compound  symmetry  functional  isotropic shear modulus μ (Hill approximation) [GPa]  Hill-averaged Young's modulus [GPa]  stiffness matrix element C11 [GPa]  stiffness matrix element C12 [GPa]  stiffness matrix element C13 [GPa]  stiffness matrix element C33 [GPa]
IrTa  P4/mmm  PET-MAD-S 1.6 (machine-learned potential)  85.35  226.5  385.4  140.5  124.0  414.7
KZnSH  R-3m  PET-MAD-S 1.6 (machine-learned potential)  22.55  55.99  73.99  27.38  22.50  44.18